First-principles data

Q: What does DFT (r2SCAN) give for AlSb (space group F-43m) doped with 2.7×10²⁰ cm⁻³ Ge occupying 1.56% of the Sb sublattice (ordered neutral dopants, r2SCAN+rVV10 lattice parameters of the pristine host, spin-orbit coupling neglected) (remark: the same calculation in HSE06 missed its lab check)?
A: The theoretical change in the gap between the host-like VBM and CBM on doping is -0.022 eV.

Task: estimate the ωB97M-V/SMD//B3LYP-D4 result for the aqueous oxidation of the In-Sb bond of In(OH)2(H2O)-SbH2 (a cluster model of InSb) by Br2 (3 further explicit waters, etchant at 1 mol/L, multistep oxidation) (remark: this method missed its lab check; no saddle was found, so a constrained structure stands in for it; includes the metal's uptake of water; the metal may hold too few waters).
Answer: ΔG(TS1) relative to the separated reactants, Sb-Br bond forming and Br-Br bond breaking, 25 °C 13.9 kJ/mol

Q: What does DD-PBE0 on HSE06 geometries give for Ag on Hf's site in monoclinic HfO2 (P21/c) (charge +2, spin 1/2, about C1 symmetry, nucleus: Hf with 7 O at 2.01 to 2.28 Å, 2.2 Å from the atom with the most spin, mean of 2 alike) (remark: the isotropic part lacks core polarization)?
A: The isotropic hyperfine coupling constant of ¹⁷⁷Hf is -14.6 MHz and the ¹⁷⁷Hf anisotropic hyperfine parameter b (A∥ = a + 2b) is 0.75 MHz.

Task: estimate the r²SCAN+rVV10 result for the reaction O-H* + Ga(NMe2)3 → O-Ga(NMe2)2* + HNMe2 (first ligand exchange) on hydroxylated Al2O3(0001) of the α phase, with 15.3 bridging OH groups per nm² (calculated in a cell of 1.37 square nanometers).
Answer: highest occupied orbital energy E_HOMO of the unreacted slab (vacuum level at zero) -5.57 eV, lowest unoccupied energy level of the starting slab with respect to vacuum -0.61 eV and change in the supercell dipole moment along the outward surface normal from the pre-reaction surface to the TS -0.14 e Å

Q: What does RPBE give for a single Ir adatom at an A step (with a square microfacet) of Ni(111)?
A: The shortest distance to an Ni atom at the bottom of the step is 2.42 angstrom, the Bader atomic charge at the step foot is -0.38 e and the absolute value of the Hirshfeld magnetic moment at the step's foot is 1.29 μ_B.

Q: What does PBEsol ΔSCF on r²SCAN+rVV10 geometries give for an O atom (bonded to 2 Si of the surface; one of 2 alike) of reacted RuO4 (split into HORu (with H from the slab, on C) and 3 × O (on Si)) on Si(111) with a full monolayer of CH3 in on-top sites (surface coverage 0.87 nm⁻²) (remark: its lab check passed, but had no case like this; other products may be lower)?
A: The O 1s core-level binding energy (CLBE, from the surface's pre-adsorption vacuum level, aligned to one measured peak) is 535.01 eV.

Q: What does rev-vdW-DF2 give for the reaction SiH2I2* → SiH2I* + I* on Si-terminated Mo3Si(110) precovered with 3.7 N(CH3)2 per nm² (1.35 nm² cell) (remark: this method missed its lab check on clean surfaces' barriers; the layer rearranges into a higher form than its reference, and a lower one may exist; the search may have missed a lower arrangement of the layer)?
A: The activation energy from the adsorbed reactant is 0.11 eV, the reverse barrier height, Eb,rev, from products at infinite separation on the surface is 0.66 eV and the transition-state energy relative to that on the clean surface, both referenced to the gas phase is 0.53 eV.

Q: What does r²SCAN+rVV10 give for the reaction Si-O + HBr → Si-Br + H-O of one molecule with one Si-O bond in amorphous SiO2 with one OH group per six Si atoms (Si36O75H6 model) (local geometry of one site selected for a low transition state: Si–O 1.63 Å, Si–O–Si 136°, 4 O nearest neighbours at the attacked Si, 2 Si at the leaving O) (remark: this method missed its lab check on reaction energies; the glass is a bond-switching model)?
A: The free energy change of the reaction at 25 °C with every gaseous species at 1 bar is 0.73 eV, the free energy change of the reaction at 400 °C with every gaseous species at 1 bar is 1.28 eV and the free energy change of the reaction at 900 °C with every gaseous species at 1 bar is 1.98 eV.

Q: What does r²SCAN-D4/SMD//B3LYP-D4 give for the aqueous cleavage of the Hf-O bond of Hf(OH)3-OY(OH)2(H2O) (a cluster model of doped or mixed HfO2) by F⁻ (3 extra explicit H2O, [etchant] = 1 M, incoming ligand coordinates to the metal first) (remark: this method missed its lab check; the change with temperature is unreliable; the metal has fewer neighbors than in many solids, so may react far more easily than its film; the metal may hold too few waters; ωB97M-V's barriers on metals are below measured ones; forms with a further bridge, which can be much lower, were left out)?
A: The log10 of the reaction rate per bond in 1/s from the Eyring equation at 80 °C with 1 M etchant is 6.2.

Task: estimate the HSE06-D3(BJ)//r²SCAN+rVV10 result for the reaction Sc* + 3 F* + 2 CH3SH(g) → Sc vacancy + ScF(SCH3)2(g) + 2 HF(g) at a top Sc atom (originally bonded to 5 F) on five-coordinate site of ScF3(100) (simulation cell with a 1.62 nm² cross-section parallel to the surface) (remark: r2SCAN+rVV10 missed its lab check on which materials etch; includes a rearrangement of the surface; the vacancy's form may be peculiar to r2SCAN+rVV10).
Answer: ΔE_overall per atom removed 7.53 eV

Q: What does DD-RSH-CAM give for Ir substituting for Be in wurtzite BeO (P63mc, hexagonal) (remark: spin-orbit coupling matters here, and is left out; less sure for a partly filled d or f shell; the host's gap may be too wide)?
A: The (+3/+2) charge transition level above the VBM is 1.96 eV, the (+3/+2) charge transition level below the CBM is 9.70 eV, the (+2/+1) charge transition level above the VBM is 3.30 eV, the (+2/+1) charge transition level below the CBM is 8.37 eV, the (+1/0) charge transition level above the VBM is 5.17 eV and the (+1/0) charge transition level below the CBM is 6.49 eV.

Q: What does DFT (r2SCAN) give for Zr on Al's site near the interface of amorphous ZrO2 on amorphous Al2O3 (1.0 Å into the amorphous Al2O3 from interface 1, at a site bonded to 5 O) (remark: one site in one model; shallow levels aren't counted)?
A: The stable charge state at the a-ZrO2 VBM is 1 e and the stable charge q with the Fermi energy at the amorphous ZrO2 conduction-band edge is -1 e.

Task: estimate the DFT (r2SCAN) result for Bi diffusion along the Σ5 (210)[001] symmetric tilt grain boundary in fcc Ir (remark: this method missed its lab check).
Answer: ΔE_sub of Bi relative to the most stable Bi state there 0.41 eV, energy of substitutional Bi paired with an Ir-site vacancy, relative to the lowest-energy Bi state there 0.00 eV and energy of the Bi interstitial/interstitialcy relative to the lowest-energy Bi configuration there 2.23 eV

Task: estimate the optB86b-vdW on r²SCAN geometries result for Ag substituting for Mo in Mo2C (Pbcn, orthorhombic) (remark: not checked against measurements).
Answer: Ag impurity formation energy, referenced to bulk Ag and bulk Mo 2.82 eV

Task: estimate the rev-vdW-DF2 result for F_ad on the (100) face of Rh (weakest-bound F at 10.4 atoms/nm² (6/cell), most stable site, others still adsorbed).
Answer: wavenumber ν̃ of the lowest of three localised fluorine vibrations in a static lattice 100 cm⁻¹, frequency ν of the second stiffest of the three localized F modes with the host held fixed 277 cm⁻¹ and frequency ν of the stiffest of the three localized F modes with the host held fixed 383 cm⁻¹

Task: estimate the rev-vdW-DF2//r²SCAN+rVV10 result for SiMe3(NMe2) adsorbed on bare diamond(100), with symmetric dimers (2×1) (coverage 0.99 × 10¹⁴ cm⁻², molecular state) (remark: the same calculation in r2SCAN+rVV10 missed its lab check; at best metastable, as a reacted form is lower in r2SCAN+rVV10).
Answer: adsorbate binding energy Eb (more negative = stronger binding) -0.57 eV